First-principles data

According to rev-vdW-DF2, RuH(PF3)_ads on ruthenium (0001) (remark: a bond is so stretched that an adsorbate may be little more than its pieces; a ligand is bound by another atom than usual) has a total net Bader charge summed over the adsorbate atoms of -0.19 e, an adsorption-induced work function shift Δφ for a surface area of 1.02 nm² per adsorbate of -0.19 eV and a highest harmonic vibrational frequency of the adsorbate of 1440 cm-1. According to r²SCAN+rVV10, adsorbed MoF6 on bare Mo(110) (molecularly adsorbed at 0.89 per nm²) (remark: at best metastable, as a reacted form is lower in r2SCAN+rVV10) has a q_ads (Bader, net) of -1.55 e, a work function change upon adsorption of 0.74 eV and an absolute net spin population of the adsorbate from Hirshfeld analysis of 1.84 μ_B.